crystal, symmetry, case, theory, remark, result
TiCl3 (titanous chloride), C2/m, -, r2SCAN+U+rVV10, the magnetic order is undecided, site magnetic moment (max.) 0.85 μ_B; volume magnetization μ_0M 0.12 T; energy of the lowest non-ferromagnetic order relative to the ferromagnetic state 0.0 meV per magnetic atom
hexagonal ScRuSi, -, -, DFT-PBEsol, -, V/N 15.1 Å^3/atom
Ca2HgTeO6, P21/c, -, DFT-r2SCAN, -, magnetic moment per atom 0.00 μB per atom
Ra2CoMoO6, Fm-3m, -, r2SCAN+U, -, V/N 13.9 Å^3/atom
Ta3Ni7Ga2, P-3m1, spin-paired calculation, DFT-r2SCAN, -, crystallographic density D_x 11.91 g/cm³; cohesive energy per atom 5.49 eV/atom; N(E_F) 0.543 per eV per atom
Na2HgSiS4, I-4, -, DFT-r2SCAN, -, magnetic moment per atom 0.00 μB per atom
Y7Au2Te2, Imm2, -, DFT-PBE, -, crystallographic density D_x 6.79 g/cm³; decomposition energy ΔE_d (compound minus competing phases) -8 meV per atom; cohesive energy per atom 4.53 eV/atom; N(E_F) 1.03 per eV per atom
KVMoCl6, P1, -, r2SCAN+U+rVV10, -, site magnetic moment (max.) 2.50 μ_B; volume magnetization μ_0M 0.28 T